Calculated properties

Calculations on a single Ag adatom at an A step (with a square microfacet) of Pt(111) with transition-state theory on PBEsol (remark: the same calculation in r2SCAN+rVV10 missed its lab check on barriers) yield a rate per path of descending the step by a hop (25 °C) of 1.8e+08 s⁻¹, a rate per path of descending the step by a hop (100 °C) of 1.1e+09 s⁻¹, a rate per path of descending the step by a hop (250 °C) of 8.6e+09 s⁻¹ and a rate per path of descending the step by a hop (400 °C) of 2.7e+10 s⁻¹.